Computed values

Formula	Space group	Case	measured	Functional	Remark	Result
6R-TaSe2	R3m	Pt substituting for Ta (site 1 of 2), 1 in 8	-	HSE06+D3(BJ)	-	average DOS within approximately ±0.4 eV of the Fermi level 0.403 states/eV per atom
In5N3P2	R3m	neutral P vacancy (site 1 of 2), 30-atom cell	-	r2SCAN+SOC	-	average DOS within approximately ±0.4 eV of the Fermi level 0.128 states/eV per atom
NpP	#221	-	NpP (NaCl type, Fm-3m): ordered moment = 1.8 μB (for Np, smaller of two moments in 3+3- structure)	OFR2	-	average DOS within approximately ±0.4 eV of the Fermi level 1.602 states/eV per atom; spin polarisation of the electronic states near the Fermi level 82.24 %; max. atomic spin moment m$_{s}$ 3.736 μ_B
corundum-type V$_{2}$O$_{3}$	-	In incorporated on the vanadium sublattice (In$_\text{V}$), 1 in 16	-	r2SCAN+rVV10	-	average DOS within approximately ±0.4 eV of the Fermi level 0.438 states/eV per atom; spin polarisation of the electronic states near the Fermi level 99.22 %; total magnetization of the cell 30 μ_B; max. atomic spin moment m$_{s}$ 1.700 μ_B
Sc4As3Se	Pm-3m	-	-	WC	-	average DOS within approximately ±0.4 eV of the Fermi level 0.272 states/eV per atom
W2Mo2Ir3Pt	Pmm2	neutral Ir vacancy (site 3 of 3), 32-atom cell	-	SCAN+rVV10	-	average DOS within approximately ±0.4 eV of the Fermi level 0.560 states/eV per atom
Zr$_{8}$N$_{7}$	#12	P incorporated on the N sublattice (P$_\text{N}$) (site 4 of 4), 1 in 14	-	DFT (PBEsol)	-	average DOS within approximately ±0.4 eV of the Fermi level 0.336 states/eV per atom
L12 VRh$_{3}$	-	-	-	HSEsol	-	average DOS within approximately ±0.4 eV of the Fermi level 0.410 states/eV per atom
TiRu$_{3}$Al$_{2}$	#123	-	-	optB86b-vdW	-	average DOS within approximately ±0.4 eV of the Fermi level 0.633 states/eV per atom
Ti$_{2}$TaRu$_{4}$Al	#160	-	-	r2SCAN meta-GGA	-	average DOS within approximately ±0.4 eV of the Fermi level 0.128 states/eV per atom
Au5Cu6Zn	Immm	Ga substituting for Au (site 2 of 3), 1 in 15	-	DFT-LDA	-	average DOS within approximately ±0.4 eV of the Fermi level 0.280 states/eV per atom
Pt$_{2}$Sn$_{3}$	#194	Ga incorporated on the Sn sublattice (Ga$_\text{Sn}$) (10-fold site), 4.17% Ga	-	BEEF-vdW	doubtful: differences from other cells or methods may come from unequal k-meshes, smearings or other settings	average DOS within approximately ±0.4 eV of the Fermi level 0.357 states/eV per atom
SrPdZnGa	R3m	Ba substituting for Sr, 1 in 8	-	r2SCAN meta-GGA	-	average DOS within approximately ±0.4 eV of the Fermi level 0.429 states/eV per atom
Ta16Ru2C9	R3m	far pair	-	HSEsol	-	average DOS within approximately ±0.4 eV of the Fermi level 0.330 states/eV per atom
Ta$_{2}$Co$_{3}$	#43	-	-	r2SCAN meta-GGA	-	average DOS within approximately ±0.4 eV of the Fermi level 0.830 states/eV per atom
purple plague (AuAl$_{2}$)	#225	Ir incorporated on the Al sublattice (Ir$_\text{Al}$), 1 in 16	-	HSE06 hybrid DFT	-	average DOS within approximately ±0.4 eV of the Fermi level 0.305 states/eV per atom
Sc$_{4}$HfRu	#123	-	-	r2SCAN meta-GGA	-	average DOS within approximately ±0.4 eV of the Fermi level 0.955 states/eV per atom
Heusler MnCo$_{2}$Sn	-	-	ordered moment = 3.6 μB (L2_1, for Mn)	HSE12	-	average DOS within approximately ±0.4 eV of the Fermi level 0.362 states/eV per atom; spin polarisation of the electronic states near the Fermi level -51.34 %; max. atomic spin moment m$_{s}$ 4.250 μ_B
TiS	#187	Au incorporated on the Ti sublattice (Au$_\text{Ti}$), 1 in 18	-	r2SCAN+rVV10+SOC	-	average DOS within approximately ±0.4 eV of the Fermi level 0.373 states/eV per atom
Cr$_{2}$GaC MAX phase	-	Ag incorporated on the Ga sublattice (Ag$_\text{Ga}$), 1 in 8	-	DFT (PBEsol)	-	average DOS within approximately ±0.4 eV of the Fermi level 0.861 states/eV per atom
Zr$_{2}$AlSi$_{2}$	#2	Zn incorporated on the Al sublattice (Zn$_\text{Al}$), 1 in 6	-	r2SCAN+SOC	-	average DOS within approximately ±0.4 eV of the Fermi level 0.389 states/eV per atom
Ta$_{3}$NbW$_{4}$	#47	neutral vacant Ta site (Va$_\text{Ta}$) (site 1 of 2), 32-atom cell	-	mTASK	-	average DOS within approximately ±0.4 eV of the Fermi level 0.708 states/eV per atom
Y$_{3}$GeC	#63	neutral Ge-on-C antisite (Ge$_\text{C}$), 30-atom cell	-	r2SCAN meta-GGA	-	average DOS within approximately ±0.4 eV of the Fermi level 0.674 states/eV per atom
MgRu$_{2}$Ge$_{2}$	#127	Pt incorporated on the Ru sublattice (Pt$_\text{Ru}$), 1 in 12	-	HSE06 hybrid DFT	-	average DOS within approximately ±0.4 eV of the Fermi level 0.261 states/eV per atom
Sc$_{8}$C$_{3}$O	#166	W incorporated on the Sc sublattice (W$_\text{Sc}$) (next to 3 C), 1 in 16	-	r2SCAN+SOC	-	average DOS within approximately ±0.4 eV of the Fermi level 0.594 states/eV per atom
Y$_{3}$AgAl$_{3}$Ge$_{2}$	#157	-	-	r2SCAN meta-GGA	-	average DOS within approximately ±0.4 eV of the Fermi level 0.384 states/eV per atom
La$_{2}$Pt$_{2}$Ge$_{3}$	#11	Ga incorporated on the Ge sublattice (Ga$_\text{Ge}$) (3-fold site), 1 in 12	-	HSE06 hybrid DFT	-	average DOS within approximately ±0.4 eV of the Fermi level 0.306 states/eV per atom
Rh$_{3}$NiZn$_{4}$	#123	-	-	BLYP	-	average DOS within approximately ±0.4 eV of the Fermi level 0.594 states/eV per atom
Hf2NbSb	P4/mmm	Ta substituting for Nb, 12.5% Ta	-	r2SCAN meta-GGA	-	average DOS within approximately ±0.4 eV of the Fermi level 0.614 states/eV per atom
CsCl-type FeSi	-	-	-	HSE06 hybrid DFT	-	average DOS within approximately ±0.4 eV of the Fermi level 0.066 states/eV per atom
SrAu$_{2}$Ge$_{2}$	#69	-	-	DFT (PBEsol)	-	average DOS within approximately ±0.4 eV of the Fermi level 0.327 states/eV per atom
ZrGa2-type TiAl$_{2}$	-	Zr incorporated on the Ti sublattice (Zr$_\text{Ti}$), 1 in 12	-	r2SCAN meta-GGA	-	average DOS within approximately ±0.4 eV of the Fermi level 0.440 states/eV per atom